Computed values

[MACE-MPA-0 (machine-learned potential)] MnCoSb4 (P2/m), +1% uniaxial strain along [100]: cell volume per atom = 21 Å³/atom
[PBE] NiCu₂Al intermetallic (Cmmm), (010) in-plane biaxial strain of +1.5%: a-axis lattice constant = 5.161 angstrom, b = 6.946 angstrom, unit-cell edge length c = 2.757 angstrom, ρ = 7.151 g/cm³, average nearest-neighbour interatomic distance = 2.565 angstrom, d_min(Al–first shell) = 2.565 angstrom
[HSE06@PBE] In3AlN4 (Cm), -1.5% biaxial strain in the (001) plane: calculated smallest valence-to-conduction band gap at the same k-point = 1.378 eV
[PET-OMat-S (machine-learned potential)] Zn₆SSe₂Te₃ (P3m1): softest optical mode frequency at q = 0 (negative if unstable) = 27.04 cm⁻¹
[SevenNet-l3i5 (machine-learned potential)] SrPbSn₂O₆ (strontium lead tin oxide) (Pmn2₁): compression modulus = 143 GPa
[PBE] AuC₆ (gold carbide) (P6/mmm), 12 GPa: cell volume per atom = 11 Å³/atom
[MACE-MPA-0 (machine-learned potential)] NaYBiI (P4/mmm): cell volume per atom = 33 Å³/atom
[LDA (VWN)] LuSH (P4/nmm), in the LaSH lattice: harmonic mean of the directional hole effective masses = 0.551 mₑ